First-principles data

an H interstitial defect near the HfO<sub>2</sub>–GaAs(110) interface (6.2 Å into the GaAs from interface 2, the lower (110) face of GaAs against HfO2, bonded to 1 As + 1 Ga at charge +1, bonded to 1 Ga at charge -1) was studied in HSE06 (remark: one site in one model; a metastable level; this method missed its lab check), where its 0/-1 trap level above the GaAs valence band edge equals 0.34 eV, its distance below the GaAs CBM of the Fermi level at which charge states 0 and -1 have equal formation energy equals 0.91 eV, its Fermi level above the amorphous HfO<sub>2</sub> VBM at which charge states 0 and -1 have equal formation energy equals 3.52 eV and its CTL (0/-1) depth below the a-HfO<sub>2</sub> CBM equals 2.03 eV.
Within r2SCAN, a Ga dangling bond (backed by two As and one O) with Ge in place of the Ga near the interface of Al2O3 on Ga-terminated GaAs(001) (0.7 Å deep in GaAs, from interface 1 at its cation-terminated top (001) face bordering Al<sub>2</sub>O<sub>3</sub>) (remark: one site in one model; one charge is only metastable; the same calculation in HSE06 missed its lab check) is found to have a +2/+1 trap level above the GaAs valence band edge of -0.49 eV and a +1/0 trap level above the GaAs valence band edge of -0.16 eV.
an As vacancy near the interface of Al<sub>0.25</sub>Ga<sub>0.75</sub>As strained in-plane to the GaAs(001) lattice (7.8 Å into Al<sub>0.25</sub>Ga<sub>0.75</sub>As from interface no. 2, site having 1 Al and 3 Ga atoms as bonding partners) was studied in HISS (remark: one site in one model; a metastable level in HSE06; not converged with the cell's size; the same calculation in HSE06 missed its lab check), where its -1/-2 trap level above the GaAs valence band edge equals 1.36 eV and its -2/-3 trap level above the GaAs valence band edge equals 1.30 eV.